First-principles data

1. trigonal Ti₃TaTl₂C₂ (space group P3m1), at a pressure of 4.5 GPa: PBEsol volume per atom 14.6 Å^3/atom
2. monoclinic Ni₃AgSn₂Sb (space group Cm), +1.5% biaxial strain parallel to (100): r2SCAN volume per atom 17.5 Å^3/atom